Simulation summary

formula; symmetry; method; remark; E_form [eV atom⁻¹]; lab value
Ga2 O6 Sb1 Sc1; Pcc2, no. 27; HSE06; -; -2.14; -
W2RuNi; P4/mmm; r2SCAN; -; 0.03; -
Mo1 N4 Ta1 W2; Amm2, no. 38; PBEsol; -; -0.61; -
LiICl2; R-3m; HSE06; -; -0.85; -
Al1 O1 Y3; Pm-3m, no. 221; r2SCAN; -; -1.52; -
Ga1 Hf4 In1 O2; P-6m2, no. 187; LDA; -; -1.54; -
MgHgSeTe; Cm; SevenNet-l3i5 (machine-learned potential); -; -0.59; -
C2 S2 Sc3 Y1; P3m1, no. 156; r2SCAN; -; -1.57; -
Co1 K2 O4 Y1; Pm, no. 6; HSE06; -; -1.99; -
Al2 B1 La1 Ru2; P4/mmm, no. 123; PET-OMat-S (machine-learned potential); -; -0.63; -
ZrVW2N2; Amm2; r2SCAN; -; -0.58; -
ordered Sn0.125Ge0.625Si0.25; R3m, no. 160; WC; -; 0.05; -
Al5 Mo1 Pt1 Ti1; Pmm2, no. 25; r2SCAN; -; -0.53; -
Cd5 S4 Se2 Zn1; P3m1, no. 156; PBEsol; -; -0.62; -
Cd1 Pb2 S4 Sn1; Pmm2, no. 25; optB86b-vdW; doubtful: it includes the strain energy of another functional's geometry; -0.63; -
Ag1 Au1 Sn2; P4/mmm, no. 123; WC; -; 0.02; -
C2 Y1 Zr1; P4/mmm, no. 123; HSE06; doubtful: it includes the strain energy of another functional's geometry; -0.40; -
Ga2 Mg1 N4 Sn1; I-42m, no. 121; r2SCAN; doubtful: two programs disagree under PBEsol; -0.53; -
Al2 Hf1 In2 V2; Imm2, no. 44; PBEsol; -; -0.09; -
As3 Ga5 P1 Sb1; R3m, no. 160; r2SCAN+SOC; -; -0.39; -
Ag1 Al1 S2; Pna21, no. 33; r2SCAN; -; -0.93; -
HfSn3Zr4P2; Fmmm; r2SCAN; -; 0.17; -
C4 Ge1 Pb2 Si2 Sn1; P1, no. 1; mBEEF; -; 0.67; -
Al2 Ga1 In1 P4; Amm2, no. 38; HSE06; -; -0.56; -
Lu1 O8 Ta1 Ti2; I-4m2, no. 119; PBEsol; -; -3.07; -
InB3P2As2; P3m1; LDA; -; -0.12; -
Rb3 S2 Se2 Ta1; Fmm2, no. 42; PET-OMAD-S (machine-learned potential); -; -1.17; -
Ge3 Mo1 Si1 W1; Amm2, no. 38; PET-OMAD-S (machine-learned potential); -; -0.22; -
LaPdMnGe2; I-4m2; r2SCAN; -; -0.81; -
TiW2TaSi4; Pmm2; PBEsol; -; -0.30; -
Cl4 Cs2 Zn1; I4/mmm, no. 139; PBEsol+D3(BJ); -; -1.79; Cl4 Cs2 Zn1 (Pnma): formation enthalpy = -1340.5 kJ/mol (298.2 K, solution calorimetry)
Hg1 I3 Li1; C2/m, no. 12; PET-OMat-S (machine-learned potential); -; -0.76; -